DFT results

tetragonal ordered In0.5Ga0.5YN2 (P-42m, No. 111) / WC / cell volume per atom: 15.6 Å3/atom
orthorhombic FeCoB2 (Pmn21, No. 31), -0.5% biaxial strain in the (010) plane / revPBE / total magnetic moment per atom: 0.30 μB per atom
trigonal TiSiC2 (P3m1, No. 156), -2.4% biaxial strain in the (0001) plane / GLLB-SC (remark: doubtful) / effective mass of electrons: 0.46 m_0
WMo3 (Cmmm), -1.5% uniaxial strain along [010] / r2SCAN meta-GGA / calculated E_gap: 0.00 eV
cubic ordered Sn0.125Si0.375Ge0.5 (P-43m, No. 215), -1% biaxial strain in the (001) plane / DFT (PBE) / cell volume per atom: 23.6 Å3/atom
trigonal FeCoMn (P3m1, No. 156) / DFT-LDA / electronic density of states near the Fermi level (within about 0.2 eV): 1.428 states/eV per atom / average Fermi velocity: 2.874 10⁵ m/s / maximum site-projected spin moment: 0.004 μ_B
tetragonal Ca4SnAs (I4mm, No. 107) / r2SCAN meta-GGA / cell volume per atom: 29.7 Å3/atom
ordered Sn0.5Ge0.5Te, isolated sheet / DFT (PBEsol) / effective mass of electrons: 0.11 m_0
S3Br, isolated sheet / DFT (PBE) / IP: 5.28 eV
TiOF2 (P4/mmm) / DFT-LDA / a: 3.856 angstrom / lattice parameter c: 3.645 angstrom / density: 3.121 g/cm^3 / avg. NN distance r_NN: 1.875 angstrom; vs measured: TiOF2 (cubic, Pm-3m): density = 3.09 g/cm³ (X-ray diffraction)
hexagonal ordered Ta0.5Nb0.5C (P-6m2, No. 187), +1.6% biaxial strain in the (0001) plane / DFT (PBE) / electronic density of states near the Fermi level (within about 0.2 eV): 0.425 states/eV per atom / average Fermi velocity: 6.363 10⁵ m/s
trigonal ordered In0.25Ga0.25Al0.5P (P3m1, No. 156) / DFT (PBE) / effective mass of electrons: 0.16 m_0